compound; symmetry; system; functional; surface energy [J/m²]
ZnAuZr(0001) surface; P63/mmc, #194; -; DFT-r2SCAN; 1.41
TlZnO(AsO4); Pnnm; (010) surface; DFT-r2SCAN; 0.54